First-principles data

crystal	symmetry	case	functional	remark	result
lithium azide (11-20)	R-3m	film thickness 9.7 Å	WC	doubtful: it includes the strain energy of another functional's geometry	surface formation energy 0.25 J m-2
lutetium palladium silicide (LuPd2Si2)	I4/mmm	Au_Pd center, on 1 of 10 sublattice sites	HLE17	-	N(E) within ~0.4 eV of EF 0.387 states/eV per atom
ScSeS (110)	P-1	film thickness 11.5 Å	DFT (PBEsol)	-	surface formation energy 0.75 J m-2
gallium aluminum phosphide (GaAl2P3)	C222_1	(110) slab, film thickness 10.4 Å	HSE06 hybrid DFT	-	E_vac − E_CBM 4.52 eV
Rb2KAt3	P-3m1	neutral K vacancy, 24-atom cell	r2SCAN meta-GGA	-	total spin moment ms of the cell 0.998 μ_B; largest on-site spin moment 0.132 μ_B
Mg4Bi3	I-43d	neutral Bi-on-Mg antisite, 28-atom cell	DFT-LDA	-	N(E) within ~0.4 eV of EF 0.463 states/eV per atom
NbTeBr3	P2/c	neutral Va_Te center, supercell size: 40 atoms, reference: pure elements	DFT-LDA	doubtful: it includes the strain energy of another functional's geometry	formation energy 1.00 eV
intermetallic MgTi2Pd9	P4/mmm	neutral Mg_Pd center (site 4 of 4), supercell size: 48 atoms, reference: pure elements	PET-OMat-S (machine-learned potential)	-	formation energy -0.46 eV
intermetallic ScPt2Zn	I-4m2	neutral Pt_Sc center, supercell of 36 atoms	r2SCAN meta-GGA	-	N(E) within ~0.4 eV of EF 0.388 states/eV per atom
intermetallic FeNiAu2	P4mm	Ag_Ni center, on 1 of 8 sublattice sites	DFT (PBEsol)	-	energy of substitution 0.52 eV
intermetallic Au4Cu	I4/mmm	Pt_Au center (next to 8 Au and 4 Cu), on 1 of 20 sublattice sites	HSE06 hybrid DFT	doubtful: it includes the strain energy of another functional's geometry	energy of substitution -0.22 eV
intermetallic Y6GaSn2 (10-10)	P-62m	film thickness 21.3 Å	HSE06 hybrid DFT	-	vacuum work function 2.88 eV
calcium titanium oxide	Imma	N_O center (4-fold site), on 1 of 24 sublattice sites	DFT-LDA	-	total spin moment ms of the cell 1 μ_B; largest on-site spin moment 0.768 μ_B
Ti2Rh6B	Fm-3m	-	SCAN+rVV10	doubtful: it includes the strain energy of another functional's geometry	E_f -0.78 eV/atom
Sb4Se3Te3 (001)	Immm	film thickness 10.8 Å	BLYP	doubtful: it includes the strain energy of another functional's geometry	surface formation energy -0.02 J m-2
Y6Sb5Se	C2/m	-	MACE-MPA-0 (machine-learned potential)	-	atomic volume 29.2 Å3/atom
intermetallic Ta6Mo5Co (001)	Immm	film thickness 13.5 Å	WC	doubtful: it includes the strain energy of another functional's geometry	surface formation energy 3.20 J m-2
Sc2RhGeSi	C2/m	(010) surface, 8.0 Å film	vdW-DF3-opt1	-	vacuum work function 4.24 eV
intermetallic Mg9LaY2	R-3m	Sr_La center, on 1 of 4 sublattice sites	HSE06 hybrid DFT	-	energy of substitution 0.22 eV
In2Al2PSb2As	Cmm2	-	HSE06 hybrid DFT	-	atomic volume 27.9 Å3/atom
InGa4AlP6	Pmm2	Sn substituting for Ga (site 2 of 4), 1 in 8	SCAN+rVV10	doubtful: it includes the strain energy of another functional's geometry	energy of substitution 2.02 eV
barium titanium indium oxide (Ba3Ti2InO9)	P-3m1	neutral Va_O center (next to 1 In and 1 Ti), supercell size: 30 atoms, reference: pure elements	MS0	doubtful: it includes the strain energy of another functional's geometry	formation energy 0.32 eV
intermetallic Fe14CoNi	Cmmm	neutral Co_Fe center (site 1 of 6), supercell of 32 atoms	r2SCAN meta-GGA	-	N(E) within ~0.4 eV of EF 0.545 states/eV per atom; spin polarisation in the vicinity of the Fermi level -50.80 %; total spin moment ms of the cell 79.28 μ_B; largest on-site spin moment 2.935 μ_B
magnesium mercury zinc telluride (MgHg2ZnTe4)	R3m	-	HSE06 hybrid DFT	-	atomic volume 33.4 Å3/atom